Simulation summary

| formula | case | functional | remark | shortest bond length between an S atom of the adsorbate and an Ta atom of the surface [Å] | largest S-C bond length change, adsorbed minus free molecule [Å] | largest C-H bond length change, adsorbed minus free molecule [Å] |
|---|---|---|---|---|---|---|
| BuSH adsorbed on bare cubic TaN(100), distorted | adsorbed as the whole molecule, 0.65 per square nanometre | r2SCAN+rVV10 | the thin slab distorts; the surface is metastable, as it has a lower form | 2.63 | 0.014 | 0.011 |